Mo7Ta (No. 65)
functional: r2SCAN+D3(BJ)-ATM
average DOS within approximately ±0.2 eV of the Fermi level: 0.532 states/eV per atom

Pt5ZnP (No. 123)
functional: vdW-DF-C09
average DOS within approximately ±0.2 eV of the Fermi level: 0.435 states/eV per atom